First-principles data

ordered Cd0.2Zn0.8Se0.4Te0.6 in #8, point defect Sb_Te (next to 3 Cd and 1 Zn), site fraction 1/9; SOGGA (remark: doubtful: it includes the strain energy of another functional's geometry); substitution energy: 1.29 eV
Ir6MoV in #187; v2-sregTM; density of states within about 0.4 eV of the Fermi level: 0.543 states/eV per atom
SrCaSn2O6 in Pmn21; HSEsol; computed widest gap near the Fermi level: 3.747 eV; computed gap between filled and empty levels: 3.747 eV
InSb3Se6 in P21/m; HSEsol; computed smallest direct gap: 0.907 eV
ordered BaAl2Si1.5Ge0.5 in #115, neutral point defect Va_Al (site 1 of 3), supercell size: 30 atoms; r²SCAN; mean outward shift of the defect site's first shell of neighbours: 0.150 Å; largest shift of a host atom: 0.158 Å
fluorite CaF2, point defect O_F, 3.12% O-doped; HSE06 (remark: doubtful: the run may have ended in a false, metastable or unconverged electronic or spin state); computed widest gap near the Fermi level: 6.026 eV; computed gap between filled and empty levels: 1.296 eV [lab value: undoped CaF2 (Fm-3m): band gap = 11.6 eV]
Y2CaTe3 in #164; HSE06; density of states within about 0.4 eV of the Fermi level: 0.340 states/eV per atom
OsKOCl4, point defect Cs_K in a sheet, site fraction 1/4; mBEEF; density of states within about 0.4 eV of the Fermi level: 0.488 states/eV per atom; spin polarisation near the Fermi level: -38.24 %; largest spin moment on one atom: 0.434 μB
ZnPdBaSb2 in #67, point defect Pb_Sb (4-fold site), site fraction 1/12; HSE06; density of states within about 0.4 eV of the Fermi level: 0.219 states/eV per atom
Ag2AuPt in #25, neutral point defect Va_Ag (next to 6 Ag, 2 Au and 4 Pt), supercell size: 32 atoms; HSEsol; density of states within about 0.4 eV of the Fermi level: 0.276 states/eV per atom
TiWSi2 in #31; MACE-MPA-0 (machine-learned potential) (remark: doubtful: it relaxed to a cell whose proportions differ from the given one's by over 8%); lowest optical phonon at the zone centre (negative if imaginary): 103.0 cm⁻¹
Heusler InPd2Gd, (110) surface, thickness t = 4.8 Å; PBEsol+SOC (remark: doubtful); density of states within about 0.2 eV of the Fermi level: 1.179 states/eV per atom
AlZnFe2 in #119, (100) surface, thickness t = 7.2 Å; HSE06; computed band gap: 0.00 eV
MoSi2-type AlCr2, point defect Ir_Cr, site fraction 1/18; SCAN+rVV10; density of states within about 0.4 eV of the Fermi level: 0.635 states/eV per atom
PtLuP in #187, (11-20) surface, thickness t = 8.1 Å; r2SCAN+SOC; work function: 4.10 eV
In2Rh in #225; PET-MAD-S 1.6 (machine-learned potential); volume: 21.1 Å³/atom
ordered SnSi1.5Ge1.5C in #5, neutral point defect Ge_C, supercell size: 30 atoms; r²SCAN; mean outward shift of the defect site's first shell of neighbours: 0.355 Å; largest shift of a host atom: 0.372 Å
Hf2Zr3NbN6 in P4mm; PET-OMat-S (machine-learned potential); formation energy: -1.68 eV/atom
AgNaC2 in #123; r²SCAN; shear modulus (Hill average): 20.24 GPa; Young's modulus (Hill average): 52.31 GPa; elastic constant C11: 44.38 GPa; elastic constant C12: 13.93 GPa; elastic constant C13: 4.19 GPa; elastic constant C33: 373.6 GPa
InZnZr2 in #139; HSE06; computed band gap: 0.00 eV
Cs2SeF2Cl4 in #139, point defect O_Cl, site fraction 1/16; DD-r2SCANH; computed gap between filled and empty levels: 2.788 eV; net spin moment of the cell: 1 μB; largest spin moment on one atom: 0.281 μB
Ta3NbFe4Co4Ga4 in P-43m; PBEsol; density of states within about 0.4 eV of the Fermi level: 0.617 states/eV per atom; spin polarisation near the Fermi level: 50.12 %; largest spin moment on one atom: 0.572 μB; magnetocrystalline anisotropy (positive for an easy axis): 0.000 meV/atom; magnetocrystalline anisotropy per volume (positive for an easy axis): 0.000 MJ/m³; orbital moment of the most magnetic element: 0.000 μB
Hf3Sc2N4 in #164, (10-11) surface, thickness t = 10.8 Å; HSE12s; work function: 3.41 eV
Fe2Sb3 in #167, (10-11) surface, thickness t = 7.8 Å; r²SCAN (remark: doubtful: it includes the strain energy of another functional's geometry); surface energy: 0.85 J/m2